DFT results

Calculations on CdTe (+2% biaxial strain in the (001) plane, other dimensions held) with LDA yield an E_strain of 7.734 meV atom⁻¹ and a direction-averaged in-plane stress σ_ip (positive for tension) of 1.824 GPa.
Calculations on B2 RuAl (-2.25% biaxial strain in the (111) plane, other dimensions held) with PET-OMat-S (machine-learned potential) yield an E_strain of 21.44 meV atom⁻¹ and a direction-averaged in-plane stress σ_ip (positive for tension) of -11.93 GPa.
With rigid-ion Morse (force field), we obtain for CaO (+1.6% uniaxial strain along [111], other dimensions held) an E_strain of 1.940 meV atom⁻¹ and a uniaxial stress (tension positive) of 2.838 GPa.
Calculations on beta-Sn in I4₁/amd, no. 141 (+2.4% biaxial strain in the (001) plane) with r2SCAN (remark: doubtful) yield an E_strain of 6.985 meV atom⁻¹.
With MEAM (force field), we obtain for rock-salt NbC in Fm-3m (+1.2% uniaxial strain along [110]) an E_strain of 2.277 meV atom⁻¹ and a uniaxial stress (tension positive) of 5.117 GPa.
Calculations on fluorite-type TiH₂ (-1% biaxial strain in the (001) plane) with PET-MAD-S 1.6 (machine-learned potential) yield an E_strain of 0.246 meV atom⁻¹ and a direction-averaged in-plane stress σ_ip (positive for tension) of -0.667 GPa.
With CHGNet 0.3.0 (machine-learned potential), we obtain for wurtzite ZnS (-2% biaxial strain in the (0001) plane) an E_strain of 5.856 meV atom⁻¹ and a direction-averaged in-plane stress σ_ip (positive for tension) of -2.412 GPa.
With PBEsol, we obtain for rhombohedral GeTe (-3% uniaxial strain along [1-100], other dimensions held) an E_strain of 8.373 meV atom⁻¹ and a uniaxial stress (tension positive) of -3.364 GPa.
With PBEsol, we obtain for rocksalt LiCl in Fm-3m, no. 225 (+3% biaxial strain in the (110) plane) an E_strain of 6.051 meV atom⁻¹ and a direction-averaged in-plane stress σ_ip (positive for tension) of 2.062 GPa.
With GFN1-xTB (tight binding), we obtain for GaP (+0.75% biaxial strain in the (001) plane) an E_strain of 0.830 meV atom⁻¹ and a direction-averaged in-plane stress σ_ip (positive for tension) of 0.784 GPa.
Calculations on AlAs (+4.5% uniaxial strain along [001], other dimensions held) with LDA yield an E_strain of 15.60 meV atom⁻¹ and a uniaxial stress (tension positive) of 4.912 GPa.
With PBEsol, we obtain for hexagonal close-packed Mg (+1.5% biaxial strain in the (0001) plane) (remark: doubtful) an E_strain of 2.603 meV atom⁻¹.